Simulation summary

## ZnInGaO4 [R3m], Na atom occupying a Zn lattice site
HSE06 results
remark: a lower state may be missing; the carriers may be the host's own; a charge may not be stable; the host's gap may be too narrow; not checked against measurements
transition level above valence band (+1/0): 0.31 eV
transition level below conduction band (+1/0): 2.74 eV

## monoclinic HfO2 [P21/c], interstitial N, in its lowest form at each charge
r2SCAN results
remark: not checked against measurements
transition level above valence band (+3/+2): 0.23 eV
pressure coefficient of the transition level's height above the valence band (+3/+2): -15 meV/GPa
pressure coefficient of the transition level's depth below the conduction band (+3/+2): 20 meV/GPa

## Li_ad on free-standing ML h-BN
r2SCAN+rVV10 with spin–orbit coupling results
remark: such values missed their lab check
transition level above valence band (+1/0): 2.64 eV
transition level relative to the vacuum level (+1/0): -3.40 eV

## isolated Ca atom dissolved in a-SiOC (9% C, no H), energetically preferred site of each cell, arithmetic mean over cells
DD-PBE0 on r2SCAN geometries results
remark: not checked against measurements; the glass is a bond-switching model; a charge between them is left out, as it didn't stay on the guest
transition level above valence band (+2/0): 4.56 eV

## t-ZrO2, Cu atom occupying a Zr lattice site
HSE06 results
remark: less sure for a partly filled d or f shell; the host's gap may be too narrow; this method missed its lab check
transition level above valence band (-2/-3): 3.79 eV
transition level below conduction band (-2/-3): 1.94 eV

## rhombohedral BaTiO3, B atom occupying an O lattice site
DD-RSH-CAM results
remark: an unsure finite-size correction
transition level above valence band (+5/+4): 3.53 eV
transition level below conduction band (+5/+4): 1.77 eV

## a vacancy of Te beside a vacancy of Te in the same plane in free-standing monolayer 2H-WTe2
dielectric-dependent range-separated hybrid r2SCAN results
remark: such values missed their lab check
transition level above valence band (-1/-2): 1.57 eV
transition level below conduction band (-1/-2): 0.33 eV
transition level relative to the vacuum level (-1/-2): -3.63 eV

## Si-I, substitutional Br
HSE06 results
remark: a charge may not be stable
transition level above valence band (+2/+1): 0.25 eV
transition level below conduction band (+2/+1): 0.89 eV